First-principles data

We ran DFT-r2SCAN on a Zn atom (bonded to 5 O; 3.64 Å from the defect) at an O vacancy holding one H (charge +1; as H on metal; the missing O was bonded to 4 Zn; nearest metals Zn at 1.9 Å, Zn at 2.0 Å, Zn at 2.0 Å, Zn at 2.4 Å and Zn at 3.1 Å) in amorphous GaZnO_x (Ga/Zn = 1/5) (remark: not checked against measurements; a learned potential made the glass; without the cell's charged background, about 0.2 eV higher per unit of positive charge; with the core hole its sign may differ) and found that its initial-state Zn 1s binding-energy shift (relative to its element's mean in the defect-free film) is 0.02 eV and its initial-state Zn 1s binding-energy shift (relative to the same atom without the defect) is -0.09 eV.